DFT results

When H2 on clean InP(110) (molecular adsorption, coverage 0.68 nm⁻²) is calculated with r2SCAN+rVV10, the shortest adsorbate-surface H(ads)···In(surf) contact (non-bonded) is 2.80 Å and the largest change in H-H bond length on adsorption is 0.007 Å.